Computed values

compound & case & functional & remark & C_Q (e²qQ/h) of ¹⁷O [MHz] \\
\hline
amorphous InGaZnO₄ & O atom (bonded to 1 Ga and 2 Zn; 2.53 Å from the defect) at interstitial H (charge -1; as H on metal; nearest metals Ga at 1.5 Å, Zn at 2.3 Å, Ga at 2.5 Å, Ga at 2.9 Å and Zn at 3.0 Å) & LAK on r²SCAN geometries & such values missed their lab check; a learned potential made the glass; the structure isn't a minimum in HSE06; usually not the lowest form at this charge; the sign means little, as η is near 1 & -4.15 \\